Simulation summary

Compound  System  Method  Remark  Result
HNMe2 adsorbed on bare NiSi(010), in the setting Pnma, whose b is the shortest axis  molecular adsorption, coverage 0.89 nm⁻²  r2SCAN+rVV10  the thin slab distorts; the surface is metastable, as it has a lower form  shortest bond from adsorbate N to surface Si 1.96 Å; largest change in C-N bond length on adsorption 0.033 Å; largest change in N-H bond length on adsorption 0.015 Å; largest change in C-H bond length on adsorption -0.012 Å
SiH3(NEt2) adsorbed on bare CoSi2(111), ending in a Si-Co-Si trilayer  molecular adsorption, coverage 0.91 nm⁻²  rev-vdW-DF2  at best metastable, as a reacted form is lower in r2SCAN+rVV10  shortest bond from adsorbate N to surface Si 2.11 Å
Si-terminated hexagonal MoSi2(10-11) with adsorbed SiBrN(CH3)2  -  rev-vdW-DF2  -  shortest bond from adsorbate N to surface Si 1.97 Å; shortest bond from adsorbate Si to surface Mo 2.58 Å; shortest bond from adsorbate Si to surface Si 2.62 Å; C-N bond length within the adsorbate 1.49 Å; N-Si bond length within the adsorbate 1.97 Å; Si-Br bond length within the adsorbate 2.31 Å